DFT results

With RPBE ΔSCF on r2SCAN+rVV10 geometries, we obtain for a surface Ru atom (bonded to O and 9 Ru, and to 2 C and Ru of the adsorbate; 1.0 Å below the adsorbate-free surface's top heavy atom; one of 3 alike) beside intact adsorbed tricarbonyl(1,3-cyclohexadiene)ruthenium on Ru(0001)-(2×2) with 0.25 ML of O in hcp sites (coverage 0.99 × 10¹⁴ cm⁻²) (remark: its lab check passed, but had no case like this) a core-level Ru 3d5/2 binding energy (from the Fermi level, calibrated to one measured line) of 280.21 eV and a core-level Ru 3d5/2 binding-energy shift (relative to the substrate's own line) of 0.21 eV.

Calculations on a surface Ru atom (bonded to 6 Al and 4 Ru, and to W and Cl of the adsorbate; 0.2 Å above the adsorbate-free surface's top heavy atom; one of 2 alike) beside reacted WCl5 (split into Cl3W (on Al and Ru) and 2 × Cl (on Al and Ru)) on bare, unpassivated (110) RuAl (coverage 1.00 × 10¹⁴ cm⁻²) with r2SCAN ΔSCF on r2SCAN+rVV10 geometries (remark: its lab check passed, but had no case like this; its calibration, in a metal, may not carry over; other products may be lower) yield a core-level Ru 3d5/2 binding energy (from the Fermi level, calibrated to one measured line) of 279.48 eV.